CaZrN2 (R-3m, no. 166); PBEsol; C33: 344.1 GPa; C44: 117.8 GPa; isotropic Poisson ratio (VRH): 0.198; polycrystalline longitudinal sound velocity: 8.320 km/s; speed of sound (shear waves, polycrystal): 5.104 km/s; Debye characteristic temperature from elastic data: 712.8 K
Ag2Zn2In2TeSe5 (P1); PET-OMAD-S (machine-learned potential); volume per atom: 26.5 Å³/atom
Mg6Hf2ZrIn3 (C2/m, no. 12), at 4 GPa; MACE-MPA-0 (machine-learned potential); frequency of the lowest Γ-point optical mode (negative values denote imaginary frequencies): 72.75 cm-1
RbBa2TlI6 (R3); PBEsol; ΔE_f: -1.65 eV/atom
Mg5Zr3 (I4/mmm, no. 139); PBEsol; DOS within ~0.2 eV of E_F: 1.067 states/eV per atom
La3Au3Sb2AsH3 (R3, no. 146); PET-MAD-S 1.6 (machine-learned potential); ΔE_f: -0.82 eV/atom
MgYIr2Ga2 (P-3m1, no. 164), +2% biaxial strain in the (0001) plane; HSE06; frequency of the lowest Γ-point optical mode (negative values denote imaginary frequencies): 72.60 cm-1
CaCdC4N4S4 (C2, no. 5); AK13; ⟨ε_∞⟩: 2.740; orientationally averaged refractive index in the long-wavelength limit: 1.655
Hf2CP (P63/mmc); PBEsol; theoretical bandgap: 0.00 eV
Al2GeS (I-42d), -1.5% biaxial strain in the (110) plane; PBEsol; volume per atom: 21.4 Å³/atom
TaRhNiMn (I-4m2, no. 119); PBEsol; a-axis lattice constant: 3.733 Å; unit cell dimension c: 7.557 Å; D_calc: 12.54 g/cm^3; mean nearest-neighbour distance: 2.640 Å
ScYO4 (Cm, no. 8); PET-OMat-S+D3(BJ) (machine-learned potential); volume per atom: 11.7 Å³/atom
Ca3Sn2PbS6 (C2/m, no. 12); HSE06; theoretical bandgap: 0.24 eV
Ag2ZnSiSSe3 (Cm, no. 8); BEEF-vdW; CBM effective mass: 0.11 m₀
RbCsZn2P2 (P-3m1, no. 164); r2SCANh+SOC; theoretical direct band gap: 1.562 eV
BaPdO3 (C2/m, no. 12); r2SCAN+D3(BJ)-ATM; ΔE_f: -1.68 eV/atom